Calculated properties

| Compound | Case | Theory | Remark | Result |
|---|---|---|---|---|
| otherwise H-passivated Si(001)-(2×1) surface | band of the Ge-H stretch of GeH bonded to Ge and two Si (2 modes per cell) at the reacting site after the step Cl* + H* → HCl(g) (with one atom from each of two neighbouring top atoms that aren't dimerised (GeH-Cl and GeH-H); each site atom also has an outer H), 2.4 nm² cell | r2SCAN+rVV10 | the product may have lower forms | harmonic vibrational frequency of the band's lowest mode 2071 cm-1; harmonic vibrational frequency of the band's highest mode 2077 cm-1; harmonic frequency (E ⊥ surface) 2077 cm-1; harmonic wavenumber for an electric field parallel to the surface 2071 cm-1 |
| bare α-quartz SiO2(0001), closed by siloxane bridges | band of the C-H stretch of CH2 bonded to C and N (the lower in wavenumber of 2 such; 2 modes per cell) at the reacting site after the step Hf(NEtMe)4 → Hf(NEtMe)3* + NEtMe*, 1.4 nm² cell | r2SCAN+rVV10 | such values missed their lab check in r2SCAN+rVV10; the product may have lower forms | harmonic vibrational frequency of the band's lowest mode 2896 cm-1; harmonic vibrational frequency of the band's highest mode 2924 cm-1 |
| β-phase Si3N4 (0001) surface with areal densities of 6.0 NH2/nm² and 6.0 NH/nm² | band of the scissor of NH2 bonded to Si (4 modes per cell) at the reacting site before the step N-H* + Hf(MeCp)2Me(OMe) → N-Hf(MeCp)2(OMe)* + CH4, 1.5 nm² cell | r2SCAN+rVV10 | such values missed their lab check in r2SCAN+rVV10 | harmonic vibrational frequency of the band's lowest mode 1522 cm-1; harmonic vibrational frequency of the band's highest mode 1533 cm-1; harmonic frequency (E ⊥ surface) 1533 cm-1; harmonic wavenumber for an electric field parallel to the surface 1524 cm-1 |
| Ge(110) surface with all other sites capped by H | band of the bend of GeH bonded to three Ge (4 modes per cell) at the reacting site before the step SiH3* → SiH* + H2(g) (at two bonded surface atoms (Ge-SiH3 and Ge-H)), 1.4 nm² cell | r2SCAN+rVV10 | - | harmonic vibrational frequency of the band's lowest mode 557 cm-1; harmonic vibrational frequency of the band's highest mode 599 cm-1 |